First-principles data

According to r2SCAN, tetragonal Mo1 N2 Ti1 (P4/mmm) has a total magnetic moment per atom of 0.00 μB per atom.

At the r2SCAN+rVV10 level, monoclinic Ir1 Te4 V1 (Cm) shows a total magnetic moment per atom of 0.00 μB per atom.

According to r2SCAN, β-MnNi has a total magnetic moment per atom of 2.40 μB per atom.

At the r2SCAN level, CeSn3 (Pm-3m) shows a total magnetic moment per atom of 0.26 μB per atom.

At the r2SCAN+rVV10 level, triclinic C10H12Cl2CuN4O2 (P-1) shows a total magnetic moment per atom of 0.00 μB per atom.

At the r2SCAN level, hexagonal Gd1 O19 Ta7 (P-6c2) shows a total magnetic moment per atom of 0.26 μB per atom.

According to r2SCAN, Magnéli phase W10O29 has a total magnetic moment per atom of 0.00 μB per atom.

At the r2SCAN level, shandite-type Co3In2S2 shows a total magnetic moment per atom of 0.00 μB per atom.

According to r2SCAN, hexagonal As1 Gd1 Pt1 (P63/mmc) has a total magnetic moment per atom of 2.36 μB per atom.

According to r2SCAN+rVV10, rhombohedral In2 Mn1 S2 Se2 (R3m) has a total magnetic moment per atom of 0.00 μB per atom.

According to r2SCAN, orthorhombic SRO (C2221) has a total magnetic moment per atom of 0.00 μB per atom. Measurements on SrRuO3 (orthorhombic perovskite, Pnma) find a saturation moment per atom of 0.28 μB.

At the r2SCAN level, CaLaTi2O6 (Pmn21) shows a total magnetic moment per atom of 0.09 μB per atom.

According to r2SCAN+rVV10, pyrite-type manganese ditelluride has a total magnetic moment per atom of 0.00 μB per atom.

At the r2SCAN+rVV10 level, rhombohedral As2 La3 (R-3m) shows a total magnetic moment per atom of 0.00 μB per atom.

At the r2SCAN+U level, bonaccordite (Ni2FeO2(BO3)) shows a total magnetic moment per atom of 0.33 μB per atom.

At the r2SCAN+rVV10 level, Ag2RuBr6 (R-3) shows a total magnetic moment per atom of 0.22 μB per atom.